Calculated properties

Within r²SCAN, Co2Cr (No. 63) (ε_biax = +1% in the (001) plane) is found to have a lattice parameter a of 2.482 Å, a length of lattice vector b of 12.91 Å, a lattice parameter c of 3.908 Å, a D_calc of 9.010 g cm⁻³, an average nearest-neighbor distance of 2.421 Å and a shortest Cr–neighbor distance in the first coordination shell of 2.423 Å.

AgTi (No. 123) was studied in rev-vdW-DF2, where its Θ_D (elastic) equals 287.2 K.